compound & case & method & remark & result \\
\hline
the 180° domain wall on (010) in polar orthorhombic (Pca21) ZrO2 & with the tetragonal pattern reversed and the polar layers in register, which is locally Pbca, strained across the polar axis by 0% along a and -3% along b & HSE06 on r2SCAN+rVV10 geometries & not checked against measurements & EDW -44 mJ/m² \\
180° DW on (010) in o-HfO₂ (Pca21) & tetragonal motif and polar-layer registry both preserved, strains εaa = 0% and εbb = +1.5% transverse to the polarization & r²SCAN & not checked against measurements & EDW 348.4 mJ/m²; domain-wall migration barrier for a one-step shift of the whole wall, with O staying in its cation tetrahedron 86.8 mJ/m²; ΔP across the wall (O staying in its cation tetrahedron) 99.7 μC cm⁻² \\